Computed values

Hf3S4 (space group P6_3/mmc, No. 194) by r2SCAN (remark: the magnetic order is undecided) → magnetic moment 0.0 μB/atom
ZnAl2S4 (space group I-4, No. 82) by r2SCAN → hole self-trapping energy 0.32 eV, depth of the self-trapped hole's level 1.13 eV